{"compound": "Pa2Pb3O8", "space_group": "I4/mmm", "system": "gap: HSE06, wavelength: 589, thickness: 500", "method": "PBE with spin-orbit coupling, by independent particles and with the shift to HSE06's gap", "electronic permittivity by independent particles with spin-orbit coupling": 6.11}
{"compound": "BiKCs2Br6", "space_group": "I4/m", "system": "gap: HSE06, wavelength: 805, thickness: 500", "method": "PBE with spin-orbit coupling, by independent particles and with the shift to HSE06's gap", "electronic permittivity by independent particles with spin-orbit coupling": 3.71}